crystal, symmetry, case, method, remark, result
monoclinic C2H6N4O2, P2_1/c, -, rVV10, -, hole effective mass (harmonic mean over directions) 3.783 m₀
Ba2BiNbO6, R3, -, r2SCAN+rVV10, -, hole effective mass (harmonic mean over directions) 2.000 m₀
monoclinic Ca2ScAgS4, P2/m, [100] axis strained uniaxially by -1.2%, r²SCAN, -, hole effective mass (harmonic mean over directions) 0.602 m₀; E_strain 1.001 meV per atom; uniaxial normal stress (compression negative) -1.198 GPa
monoclinic C18H8N4O2, C2/m, under an applied pressure of 2 GPa, SG4, -, hole effective mass (harmonic mean over directions) 1.708 m₀
willemite-II Si3N4, -, (001) in-plane biaxial strain of +1.5%, r²SCAN, doubtful, hole effective mass (harmonic mean over directions) 1.337 m₀
Ag2VPO6, C2/m, +2% biaxial strain in the (100) plane, r²SCAN, doubtful, hole effective mass (harmonic mean over directions) 4.008 m₀
orthorhombic SrCu3InS4, Ama2, -, TASK, -, hole effective mass (harmonic mean over directions) 0.837 m₀
C6Br6, P21/c, "+1.5% biaxial strain in the (100) plane, other dimensions held", r2SCAN+D3(BJ), -, hole effective mass (harmonic mean over directions) 2.094 m₀; E_strain 0.640 meV per atom; avg. in-plane stress (+ = tension) 0.329 GPa
monoclinic InGa5Al2As8, C2, under an applied pressure of 4.5 GPa, GGA-PBEsol, -, hole effective mass (harmonic mean over directions) 0.147 m₀
rhombohedral COS, R3m, under an applied pressure of 1.5 GPa, rev-vdW-DF2, -, hole effective mass (harmonic mean over directions) 3.010 m₀
triclinic C10H12N2O4, P-1, -, MGGAC, doubtful, hole effective mass (harmonic mean over directions) 2.118 m₀
cubic Zr3TiO8, P-43m, under an applied pressure of 7.5 GPa, GGA-PBEsol, -, hole effective mass (harmonic mean over directions) 2.194 m₀
monoclinic CaSnCl4, C2/m, -, r2SCAN+rVV10, doubtful, hole effective mass (harmonic mean over directions) 1.099 m₀
hexagonal LaSH, P-6m2, -, r²SCAN, -, hole effective mass (harmonic mean over directions) 0.466 m₀; Hill shear modulus 53.39 GPa; Hill-averaged Young's modulus 131.8 GPa; elastic stiffness constant C11 167.7 GPa; elastic stiffness constant C12 55.35 GPa
triclinic Bi2SO5, P1, under an applied pressure of 7.5 GPa, r²SCAN, -, hole effective mass (harmonic mean over directions) 1.597 m₀
cubic CsTaCl6, F-43m, -, r²SCAN, doubtful, hole effective mass (harmonic mean over directions) 2.425 m₀
CsK3S2, P-4m2, -, LDA (VWN), -, hole effective mass (harmonic mean over directions) 1.976 m₀
Mg2CdZnO4, Pm, -, GGA-PBEsol, -, "hole effective mass (harmonic mean over directions) 1.027 m₀; Hill shear modulus 35.22 GPa; Hill-averaged Young's modulus 96.31 GPa; Poisson's ratio (Hill) 0.367; speed of sound (longitudinal, polycrystalline) 5.987 km s⁻¹"
LiNb3O8, P21/c, -, TASK, doubtful, hole effective mass (harmonic mean over directions) 2.436 m₀
orthorhombic BaSrGe4O6, Amm2, -, GGA-PBEsol, -, hole effective mass (harmonic mean over directions) 0.415 m₀
triclinic C7H6ClNO2, P-1, -, rVV10, doubtful, hole effective mass (harmonic mean over directions) 3.458 m₀
HgZn2SeTe2, P3m1, -, TASK, -, hole effective mass (harmonic mean over directions) 0.237 m₀
monoclinic Sb4SeSTe4, Pm, -, OFR2, doubtful: the gap is so narrow that the bands may be inverted, hole effective mass (harmonic mean over directions) 0.180 m₀
NaBrF, I4/mmm, -, r²SCAN, -, hole effective mass (harmonic mean over directions) 1.139 m₀
orthorhombic TaReTe4, Pmma, -, LDA, -, hole effective mass (harmonic mean over directions) 1.181 m₀; E − E(Pmmn ordering) 3.814 meV per atom
triclinic C4H8N3O4P, P1, -, rVV10, doubtful, hole effective mass (harmonic mean over directions) 5.474 m₀
GaNbO4, C2/m, +3% biaxial strain in the (001) plane, GGA-PBEsol, doubtful, hole effective mass (harmonic mean over directions) 2.898 m₀
monoclinic Sr4PbSnS6, C2/m, -, LDA, -, hole effective mass (harmonic mean over directions) 0.369 m₀
triclinic C12H12N2Te2, P-1, under an applied pressure of 4 GPa, rVV10, doubtful: the cell isn't fully relaxed, hole effective mass (harmonic mean over directions) 0.769 m₀
tetragonal KSrAs, P4/nmm, in the KSrSb lattice, TASK, -, hole effective mass (harmonic mean over directions) 1.681 m₀; median energy of optical transitions 5.053 eV
BiGaO2S, P4mm, -, r²SCAN, -, hole effective mass (harmonic mean over directions) 0.731 m₀; Hill shear modulus 46.79 GPa; Hill-averaged Young's modulus 122.8 GPa; elastic stiffness constant C11 188.8 GPa; elastic stiffness constant C12 121.6 GPa
Be2Zn3SSe4, I-4m2, -, optPBE-vdW, -, hole effective mass (harmonic mean over directions) 0.356 m₀; Hill shear modulus 34.10 GPa; Hill-averaged Young's modulus 87.04 GPa; elastic stiffness constant C11 116.0 GPa; elastic stiffness constant C12 27.24 GPa